DFT results

Zn4SeS3 in P-43m, C on Zn's site, an ordered alloy, in the growth that favours it most, with chemical potentials relative to the elements of 0 eV for C and -1.7 eV for Zn by r2SCAN with HSE06 band edges (remark: not checked against measurements) => ΔE_f(q = +2) with the Fermi energy at the VBM 2.61 eV, ΔE_f(q = +1) with the Fermi energy at the VBM 3.37 eV, ΔE_f(q = 0) with the Fermi energy at the VBM 4.91 eV, ΔE_f(q = -1) with the Fermi energy at the VBM 6.50 eV, ΔE_f(q = -2) with the Fermi energy at the VBM 9.08 eV, formation energy with the Fermi level at midgap 4.89 eV
indium(III) phosphide (InP), substitutional strontium impurity at the indium site, charge state -1, free-carrier scattering neglected, defect concentration 1 × 10²⁰ cm⁻³ by PBEsol (partly with r2SCAN force constants) + T-matrix and Boltzmann transport (remark: the same calculation in r2SCAN missed its lab check on dopants that give free carriers; the defect's scattering is probably a little low) => avg. phonon-defect relaxation rate 1/τ_def (f = 0.5 THz) 0.46 ns⁻¹, avg. phonon-defect relaxation rate 1/τ_def (f = 1 THz) 82 ns⁻¹, avg. phonon-defect relaxation rate 1/τ_def (f = 1.5 THz) 79 ns⁻¹, avg. phonon-defect relaxation rate 1/τ_def (f = 2 THz) 53 ns⁻¹, avg. phonon-defect relaxation rate 1/τ_def (f = 3 THz) 2.8 ns⁻¹